AlF adlayer on Al-terminated Al3Ti(110), in-plane cell area 1.4 nm²
functional: rev-vdW-DF2
remark: lies above a mixture of thinner and denser layers in rev-vdW-DF2
work function of the adsorbate-covered surface at 4.3 per nm²: 5.20 eV
average Bader charge per adsorbate at a coverage of 4.3 nm⁻²: -0.09 e

Ag (Fm-3m, no. 225), free-standing [110] NW (diameter 2.04 nm), 55 atoms per unit cell
functional: DFT (r2SCAN)
remark: this method missed its lab check on elements' work functions
work function: 4.24 eV

free-standing graphene with a six-atom hole (one ring) whose 6 rim atoms each carry one F, supercell containing 72 atoms, periodic in-plane
functional: r²SCAN+rVV10
work function: 4.32 eV

MoP (P-6m2, no. 187), unsupported 0.84-nm-thick nanosheet with (10-10) faces, made, 6 atomic layers thick, inequivalent surfaces, P-terminated top covered by an ordered hydrogen overlayer at 9.7 atoms nm⁻²
functional: DFT (r2SCAN)
remark: this method missed its lab check on elements' work functions
mean work function φ (upper and lower surfaces): 4.08 eV

RhSi (P213, no. 198), free-standing [100] NW (diameter 0.84 nm), 20-atom Rh10Si10 repeat unit
functional: PBEsol on rescaled r²SCAN geometries
remark: this method missed its lab check on elements' work functions
work function: 4.71 eV

CH3C adlayer/β-Mo2N(001) (Mo/N-terminated), in-plane cell area 1.08 nm²
functional: rev-vdW-DF2
work function of the adsorbate-covered surface at 7.4 per nm²: 3.09 eV
average Bader charge per adsorbate at a coverage of 7.4 nm⁻²: -0.75 e
work function of the adsorbate-covered surface at 8.3 per nm²: 2.91 eV
average Bader charge per adsorbate at a coverage of 8.3 nm⁻²: -0.68 e
work function of the adsorbate-covered surface at 9.3 per nm²: 2.89 eV
average Bader charge per adsorbate at a coverage of 9.3 nm⁻²: -0.61 e

Me-amd adlayer on Ru(10-15), 1.35 nm² cell, Me-amd: N,N'-dimethylacetamidinate
functional: rev-vdW-DF2
work function of the adsorbate-covered surface at 3.0 per nm²: 2.77 eV
average Bader charge per adsorbate at a coverage of 3.0 nm⁻²: -0.44 e
work function of the adsorbate-covered surface at 3.7 per nm²: 2.62 eV
average Bader charge per adsorbate at a coverage of 3.7 nm⁻²: -0.46 e

clean Ir(100) surface after uptake of 27.2 H atoms/nm², surface area of 1.18 nm² per cell
functional: rev-vdW-DF2//r²SCAN+rVV10
remark: r2SCAN+rVV10 missed its lab check on level shifts
work function: 4.59 eV
work function shift with respect to the unmodified surface: -1.21 eV

RhAl (Pm-3m, no. 221), unsupported 1.05-nm-thick nanosheet with (110) faces, made, slab of 5 atomic layers, ordered N adlayer (8 atoms/nm²) on the top surface
functional: PBEsol on rescaled r²SCAN geometries
remark: this method missed its lab check on elements' work functions
mean work function φ (upper and lower surfaces): 5.49 eV

CH3(ads) on Rh(111), in-plane cell area 1.01 nm²
functional: rev-vdW-DF2
work function of the adsorbate-covered surface at 1.0 per nm²: 5.04 eV
average Bader charge per adsorbate at a coverage of 1.0 nm⁻²: -0.19 e
work function of the adsorbate-covered surface at 3.0 per nm²: 4.38 eV
average Bader charge per adsorbate at a coverage of 3.0 nm⁻²: -0.22 e
work function of the adsorbate-covered surface at 6.0 per nm²: 4.39 eV
average Bader charge per adsorbate at a coverage of 6.0 nm⁻²: -0.20 e

Cu (Fm-3m), free-standing 0.62 nm thick (111) film, 3 atomic layers, with 9 Cl atoms/nm² adsorbed in an ordered layer on the top face
functional: PBEsol on rescaled r²SCAN geometries
remark: this method missed its lab check on elements' work functions
mean work function φ (upper and lower surfaces): 5.02 eV

pseudomorphic Re on monolayer WSe2, 3 monolayers
functional: r²SCAN+rVV10
work function: 4.53 eV
shortest interfacial bond length to substrate Se: 2.49 Å
average Bader charge of the first-layer atoms: 0.04 e
abs(ms) per atom in the topmost layer, Hirshfeld partitioning: 0.77 μB
surface-layer d-band centre with respect to the Fermi level: -0.97 eV

SiF adlayer on Si-terminated CoSi2(111), in-plane cell area 1.12 nm²
functional: rev-vdW-DF2
remark: the surface itself rearranges; at best metastable in rev-vdW-DF2
work function of the adsorbate-covered surface at 13.5 per nm²: 6.60 eV
average Bader charge per adsorbate at a coverage of 13.5 nm⁻²: 0.08 e

clean Mo(110) surface after uptake of 14.3 Cl atoms/nm², surface area of 0.84 nm² per cell
functional: RPBE//r²SCAN+rVV10
remark: a rebuilt layer, which a real surface needn't reach; r2SCAN+rVV10 missed its lab check on level shifts
work function: 5.59 eV
work function shift with respect to the unmodified surface: 1.21 eV

Al (Fm-3m, no. 225), unsupported 0.69-nm-thick nanosheet with (111) faces, made, slab of 3 atomic layers, ordered F adlayer (7.3 atoms/nm²) on the top surface
functional: DFT (r2SCAN)
remark: this method missed its lab check on elements' work functions; partly reconstructed from the ideal cut
mean work function φ (upper and lower surfaces): 4.21 eV

coherently strained Co on Au(111), 1 ML film
functional: r²SCAN+rVV10
work function: 4.59 eV
shortest interfacial bond length to substrate Au: 2.62 Å
average Bader charge of the first-layer atoms: 0.22 e
abs(ms) per atom in the topmost layer, Hirshfeld partitioning: 2.03 μB
surface-layer d-band centre with respect to the Fermi level: -1.31 eV